First-principles data

DFT-r2SCAN predicts that BaCu3Zn9 in C2/m has a reflectance at 450 nm of 67 %, a reflectance at 550 nm of 70 %, a reflectance at 633 nm of 70 % and a reflectance at 650 nm of 71 %.
r2SCAN+rVV10 gives Fr3H2F in Immm an average QTAIM atomic volume of Fr of 43.7 Å3, an average QTAIM atomic volume of H of 18.1 Å3 and an average QTAIM atomic volume of F of 18.2 Å3.